Computed values

a-AgS (atomic ratio Ag:S = 23:77) | r²SCAN+rVV10 (remark: a learned potential made the glass) | density (d) 3.707 g cm⁻³ | Young's modulus 24.3 GPa | mean coordination 3.16 | mean bond length 2.394 Å | energy of formation ΔEf 0.0733 eV atom⁻¹
amorphous Sb18As13Te56.6Se12.4 | a learned potential | mass per unit volume 5.664 g cm⁻³ | atomic density 30.01 atoms/nm³ | mean coordination number ⟨r⟩ 2.751
a-WBN (atomic ratio W:B:N = 56:10:34) | r2SCAN (remark: a learned potential made the glass) | density (d) 14.59 g cm⁻³ | mean coordination 8.69 | mean bond length 2.524 Å | energy of formation ΔEf -0.0154 eV atom⁻¹
a-Si–P–Al–O (21.9 at.% Si, 8.4 at.% P, 1.9 at.% Al and 67.7 at.% O) | r²SCAN+rVV10 (remark: a learned potential made the glass) | density (d) 2.241 g cm⁻³ | Young's modulus 55.5 GPa | cation coordination number (mean) 4.03 | mean bond length 1.607 Å | energy of formation ΔEf -2.77 eV atom⁻¹
a-Zn–Zr–O (34.5 at.% Zn, 10.3 at.% Zr and 55.2 at.% O) | r²SCAN+rVV10 (remark: a learned potential made the glass) | density (d) 5.491 g cm⁻³ | Young's modulus 100 GPa | cation coordination number (mean) 4.64 | mean bond length 2.027 Å | energy of formation ΔEf -2.17 eV atom⁻¹
amorphous Ge15S77Te8 | r²SCAN+rVV10 (remark: a learned potential made the glass) | density (d) 2.679 g cm⁻³ | Young's modulus 11.9 GPa | mean coordination 2.30 | mean bond length 2.206 Å | energy of formation ΔEf -0.0703 eV atom⁻¹
a-Al–Y–Sr–O (22.2 at.% Al, 13.2 at.% Y, 5.8 at.% Sr and 58.8 at.% O) | r²SCAN+rVV10 (remark: a learned potential made the glass) | density (d) 3.971 g cm⁻³ | Young's modulus 105 GPa | cation coordination number (mean) 5.29 | mean bond length 2.129 Å | energy of formation ΔEf -3.44 eV atom⁻¹
amorphous Sn57Zn24In11Ga8 oxide | r²SCAN+rVV10 (remark: a learned potential made the glass) | density (d) 6.319 g cm⁻³ | Young's modulus 116 GPa | cation coordination number (mean) 5.35 | mean bond length 2.048 Å | energy of formation ΔEf -1.74 eV atom⁻¹